Computed values

## amorphous In-Ga oxide (In:Ga = 2:1), O atom (bonded to 1 In and 2 Ga; 2.89 Å from the defect) at interstitial H (charge -1; as H on metal; nearest metals Ga at 1.5 Å, Ga at 2.6 Å, Ga at 2.9 Å, In at 2.9 Å and In at 3.3 Å)
HSE06 on r²SCAN geometries results
remark: such values missed their lab check; a learned potential made the glass; usually not the lowest form at this charge; includes a lasting rearrangement of the glass
oxygen-17 quadrupolar coupling C_Q: 6.22 MHz